SCAN gives SrPb in P4/mmm (remark: doubtful: it includes the strain energy of another functional's geometry) an alloy formation energy referenced to the Fm-3m phases of strontium and lead of -736.9 meV/atom.